magnesium in place of indium plus added hydrogen close to where amorphous Al2O3 meets the (001) surface of bixbyite-phase In2O3 (3.8 Å inside the bixbyite In2O3 layer, measured from interface 1) was studied in HSE (remark: one site in one model; the passivant doesn't stay bonded at the defect; not checked against measurements), where its binding energy (positive if bound) relative to interstitial H 7.3 Å into the bixbyite In2O3 (Fermi level at the VBM of bixbyite In2O3) equals -0.05 eV.